Computed values

## monoclinic PtSnS4 [C2/m], substitutional arsenic on the sulfur site (next to 2 Pt and 1 Sn), 1 in 24
DFT (PBEsol) results
remark: doubtful: the moment doesn't fit the electron count, so bands are partly filled on this k-mesh
total spin moment m_s of the cell: 0.847 Bohr magnetons
largest single-site spin moment (m_max): 0.328 Bohr magnetons

## rhombohedral AlBi3O6 [R3], substitutional tin on the bismuth site (site 3 of 3), 1 in 9
revPBE results
total spin moment m_s of the cell: 1 Bohr magnetons
largest single-site spin moment (m_max): 0.426 Bohr magnetons